Simulation summary

With HSEsol, we obtain for Ta2PdS6 (C2/m) a N(E) within ~0.4 eV of EF of 0.049 states/eV per atom.

With r²SCAN, we obtain for Sr₄Pt₄InGaSn₆ (P1) (remark: doubtful: it includes the strain energy of another functional's geometry) a ΔH_mix relative to Sr₂Pt₂InSn₃ (Cm) and Sr₂Pt₂GaSn₃ (Cm) of 1.488 meV per atom.

Calculations on Pb_Ga in Mg₂RhGa (P6₃/mmc) (1 in 8) with r²SCAN+SOC (remark: doubtful: it includes the strain energy of another functional's geometry) yield a substitutional energy of 1.0 eV.

Calculations on ScInSi₂O₇ (C2) with GGA-PBEsol yield a mean bond length at the In site for 6-fold coordination of 2.180 Å and a mean bond length at the Sc site for 6-fold coordination of 2.116 Å.

With r²SCAN-L, we obtain for RhCo2Pt (I-4m2) a N(E) within ~0.2 eV of EF of 0.972 states/eV per atom, an average band velocity magnitude at EF of 2.931 10⁵ m/s, a degree of spin polarisation around EF of -48.40 % and a largest local magnetic moment (spin contribution) of 1.946 μ_B.

Calculations on Si substituting for P (site 5 of 5) in Ga5Al3P5As3 (Pm) (1 in 10) with HSE (remark: doubtful: it includes the strain energy of another functional's geometry) yield a substitutional energy of 1.7 eV.

Calculations on the TaCo₂Al₅(100) surface (I4/mmm) (3.9 Å film) with GGA-PBEsol yield a specific surface energy of 2.3 J m-2.

Calculations on v_Pt⁰ in TiPtAu (I4mm) (27-atom cell, from the pure elements) with SevenNet-0 (machine-learned potential) yield a formation enthalpy of 1.6 eV.

Calculations on Cr_Mn in KMnF₃ (potassium trifluoromanganate) (I4/mcm) (1 in 8) with HSEsol (remark: doubtful) yield a calculated largest energy gap near the Fermi level of 3.280 eV.

With GGA-PBEsol, we obtain for Bi_V in CV₂ (P3̄m1) (8.33% Bi) a N(E) within ~0.4 eV of EF of 0.579 states/eV per atom.

Calculations on the Ca₂PdH₄(100) surface (I4/mmm) (5.3 Å film) with MGGAC yield a calculated band gap of 0.0 eV.

Calculations on the FePt₂(001) surface (I4₁/amd) (5.7 Å film) with PBEsol+SOC yield a N(E) within ~0.2 eV of EF of 1.062 states/eV per atom, a largest local magnetic moment (spin contribution) of 3.236 μ_B and a magnitude of the largest atomic orbital magnetic moment of 0.085 μ_B.

Experimentally, ZrS2 (hexagonal, P-3m1) has a formation enthalpy of -577.4 kJ/mol (298 K). With LDA, we obtain for ZrS2 (Fd-3m) (remark: doubtful: it includes the strain energy of another functional's geometry) an E_form of -1.7 eV/atom.

With r²SCAN+D3(BJ)-ATM, we obtain for a nanosheet of InSbS₃ (C2/m) (2 layers) a calculated smallest valence-to-conduction band gap at the same k-point of 1.652 eV.

Calculations on the (10-10) surface of LaAgAl4Ge2 (R-3m) (3.7 Å film) with LDA yield a work function Φ of 4.3 eV.

With HSE, we obtain for Sr₂ZrPbO₆ (R3) a hole effective mass (harmonic mean over directions) of 0.960 mₑ and a maximum zone-centre vibrational frequency of the computational cell of 750.8 1/cm.